DFT results

Compound; Theory; Shortest interatomic distance to W at the top of the lowest hopping barrier [angstrom]; hTS of the easiest hop (zero at the clean surface's outermost atom) [angstrom]; Atoms-in-molecules (AIM) charge at the saddle point of the minimum-barrier hop [e]; abs(μ_spin) on the adatom (Hirshfeld, easiest-hop saddle) [μ_B]
N_1 on W(211); PBEsol; 1.93; 0.53; -1.25; 0.00